First-principles data

compound	case	functional	remark	result
[Au(C₂H₈N₂)(H₂O)₂]3+ cation in aqueous media	square planar, singlet, ligand bound by 2 amine N; ligand, in any protonation state: ethylenediamine	ωB97M-V/SMD//B3LYP-D4 with no outer waters	-	IAO-derived charge on the gold atom 1.45 e; intrinsic atomic orbital charge on the ethylenediamine ligand 1.02 e; ⟨q_IAO⟩ of the H₂O ligands 0.26 e; highest IAO charge on any H atom 0.472 e
aqueous [AuCl3]²⁻	trigonal planar, singlet	ωB97M-V/SMD//B3LYP-D4 with no outer waters	-	IAO-derived charge on the gold atom 0.45 e; mean IAO partial charge on the Cl ligands -0.82 e
aqueous [Au(C2O4)(OH)]²⁻	linear, singlet, ligand bound by 1 carboxyl O; ligand, in any protonation state: oxalate	ωB97M-V/SMD//B3LYP-D4 with no outer waters	-	IAO-derived charge on the gold atom 0.46 e; intrinsic atomic orbital charge on the oxalate ligand -1.76 e; IAO fragment charge of the hydroxido ligand -0.70 e; highest IAO charge on any H atom 0.379 e
[Au(C₆H₅N₃)(H₂O)₃]3+ cation in aqueous media	square planar, singlet, ligand bound by 1 ring N, protonated at ring N; ligand, in any protonation state: benzotriazole	ωB97M-V/SMD//B3LYP-D4 with no outer waters	-	IAO-derived charge on the gold atom 1.57 e; intrinsic atomic orbital charge on the benzotriazole ligand 0.48 e; ⟨q_IAO⟩ of the H₂O ligands 0.31 e; highest IAO charge on any H atom 0.484 e
aqueous [Au(H2O)4]³⁺	square planar, singlet	ωB97M-V/SMD//B3LYP-D4 with no outer waters	-	IAO-derived charge on the gold atom 1.64 e; ⟨q_IAO⟩ of the H₂O ligands 0.34 e; highest IAO charge on any H atom 0.486 e
aqueous [Au(SO₃)(H₂O)]⁻ ion	linear, singlet, ligand bound by 1 S; ligand, in any protonation state: sulfite	ωB97M-V/SMD//B3LYP-D4 with no outer waters	-	IAO-derived charge on the gold atom 0.25 e; q_IAO(SO₃ ligand) -1.38 e; aqua ligand charge (IAO) 0.13 e; highest IAO charge on any H atom 0.447 e
aqueous [Au(S₂O₃)(H₂O)]⁻ ion	linear, singlet, ligand bound by 1 S; ligand, in any protonation state: thiosulfate	ωB97M-V/SMD//B3LYP-D4 with no outer waters	-	IAO-derived charge on the gold atom 0.40 e; q_IAO(S₂O₃ ligand) -1.55 e; aqua ligand charge (IAO) 0.15 e; highest IAO charge on any H atom 0.447 e
aqueous [Au(C2H8NO)(OH)(H2O)2]³⁺	square planar, singlet, ligand bound by 1 amine N, protonated at alcohol O ×2; ligand, in any protonation state: ethanolamine	ωB97M-V/SMD//B3LYP-D4 with no outer waters	a structure keeps a stray imaginary mode	IAO-derived charge on the gold atom 1.50 e; intrinsic atomic orbital charge on the ethanolamine ligand 1.26 e; ⟨q_IAO⟩ of the H₂O ligands 0.26 e; IAO fragment charge of the hydroxido ligand -0.29 e; highest IAO charge on any H atom 0.475 e
aqueous [Au(C6H5N3)(H2O)]⁺	linear, singlet, ligand bound by 1 ring N, protonated at ring N; ligand, in any protonation state: benzotriazole	ωB97M-V/SMD//B3LYP-D4 with no outer waters	-	IAO-derived charge on the gold atom 0.56 e; intrinsic atomic orbital charge on the benzotriazole ligand 0.26 e; aqua ligand charge (IAO) 0.18 e; highest IAO charge on any H atom 0.455 e
aqueous [Au(C3H4N2)(OH)]	linear, singlet, ligand bound by 1 ring N, protonated at ring N; ligand, in any protonation state: pyrazole	ωB97M-V/SMD//B3LYP-D4 with no outer waters	-	IAO-derived charge on the gold atom 0.47 e; intrinsic atomic orbital charge on the pyrazole ligand 0.23 e; IAO fragment charge of the hydroxido ligand -0.70 e; highest IAO charge on any H atom 0.381 e